DFT results

compound & case & functional & remark & A_iso(¹¹⁵In) [MHz] & principal ¹¹⁵In hyperfine coupling constant of least magnitude [MHz] & A_mid(¹¹⁵In) (hyperfine principal value of intermediate magnitude) [MHz] & ¹¹⁵In hyperfine interaction along the principal axis of strongest coupling [MHz] \\
\hline
amorphous InGaZnO4 cooled from the melt at 270 K/ps & In atom (neighbours O at 2.09, 2.12, 2.21, 2.26 and 2.27 Å; nearest metal Ga at 2.93 Å; 2.42 Å from the defect) at an O vacancy holding one H (charge 0; as H on metal; the missing O was bonded to 1 In, 1 Ga and 2 Zn; nearest metals Ga at 1.8 Å, Zn at 2.1 Å, In at 2.4 Å, Zn at 2.6 Å and Ga at 2.6 Å) & HSE06 on r²SCAN geometries & not checked against measurements; a learned potential made the glass; this method's Ga and In couplings were 30 to 70% too small in two measured radicals; the isotropic part lacks core polarization; this form is never the stable one in HSE06 & 1705 & 1622 & 1626 & 1866 \\